## Ti₄TaCrC₄ (#156)
DFT-r2SCAN results
calculated bandgap: 0.0 eV

## Rb₂ScRuO₆ (#225), fixed K₂ScRuO₆ cell
DFT-r2SCAN results
incompressibility: 168 GPa

## InSbSe2Te (P3m1)
r2SCAN+D3(BJ) results
calculated direct gap E_g,dir: 0.636 eV

## Li₂SrGeSe₄ (#121), under an applied pressure of 1.5 GPa
DFT-PBEsol results
atomic volume: 23 Å^3/atom

## ScAlSi₂ (#164)
DFT-r2SCAN results
density of states N(E) averaged over approximately E_F ± 0.2 eV: 0.258 states/eV per atom

## MgVO₃ (#63), under biaxial strain of +0.8% in the (100) plane
DFT-HSE06 results
calculated bandgap: 4.0 eV

## Rb₂SrSn₂S₄ (#12)
DFT-HSE06 results
atomic volume: 31 Å^3/atom

## Li₂RuBr₆ (#148)
SevenNet-l3i5 (machine-learned potential) results
remark: doubtful: it includes the strain energy of another functional's geometry
formation energy from the elements: -0.9 eV per atom